DFT results

r2SCAN+rVV10 run on potassium triselenide (010)/silicon(100) finished: work of separation = 1.67 J/m², shortest distance across = 2.22 Å, interface dipole = -0.564 eV
r2SCAN+rVV10 run on strontium selenide (100)/zirconium silicate (110) finished: work of separation = 0.464 J/m², shortest distance across = 2.45 Å, interface dipole = -0.740 eV
r2SCAN+rVV10 run on CZTSe(100)/zinc selenide (100) finished: work of separation = 1.74 J/m², shortest distance across = 2.36 Å, interface dipole = -1.26 eV
r2SCAN+rVV10 run on platinum diphosphide (110)/cubic cadmium sulfide (110), lattice match 2 finished: work of separation = 1.23 J/m², shortest distance across = 2.47 Å, interface dipole = 0.109 eV
r2SCAN+rVV10 run on LaCuO3(01-12)/Na3AgO2(001) (remark: this method failed a lab check: work of separation) finished: work of separation = 1.56 J/m²
r2SCAN+rVV10 run on R-3m CsICl2(01-12) on C2/m BaBiO3(001), fit 2 finished: work of separation = 0.258 J/m², shortest distance across = 2.96 Å, interface dipole = 2.04 eV
r2SCAN+rVV10 run on NbPd3(101)/titanium monosilicide (001) finished: work of separation = 4.07 J/m², shortest distance across = 2.27 Å, contact potential = -0.215 eV
r2SCAN+rVV10 run on Pm-3m CsPbCl3(100) on P63/mmc WSe2(0001) finished: work of separation = 0.291 J/m², shortest distance across = 3.47 Å, interface dipole = 0.136 eV
r2SCAN+rVV10 run on rhombohedral gallium oxide (0001)/hafnium disulfide (0001) finished: work of separation = 0.437 J/m², shortest distance across = 2.70 Å, interface dipole = 0.623 eV
r2SCAN+rVV10 run on GST124(0001)/aluminum carbide (0001) finished: work of separation = 0.372 J/m², shortest distance across = 3.14 Å, interface dipole = 0.575 eV
r2SCAN+rVV10 run on iron monosilicide (110)/lanthanum hafnate (110) finished: work of separation = 1.08 J/m², shortest distance across = 1.70 Å, interface dipole = 2.20 eV
r2SCAN+rVV10 run on iridium(111)/K2Pt(111) (remark: this method failed a lab check: work of separation) finished: work of separation = 1.75 J/m²
r2SCAN+rVV10 run on FeNi3(100)/SrHg(100) finished: work of separation = 2.47 J/m², shortest distance across = 2.48 Å, contact potential = 0.883 eV
r2SCAN+rVV10 run on P63/mmc Be(10-10) on Pnnm Zr2Se(100) finished: work of separation = 2.17 J/m², shortest distance across = 2.29 Å, contact potential = 0.686 eV
r2SCAN+rVV10 run on yttrium monoselenide (100)/NdPt2(100) finished: work of separation = 2.03 J/m², shortest distance across = 2.83 Å, contact potential = -1.13 eV
r2SCAN+rVV10 run on P63/mmc Cr2AlC(0001) on P-6m2 WC(11-20) finished: work of separation = 5.65 J/m², shortest distance across = 2.26 Å, contact potential = -0.117 eV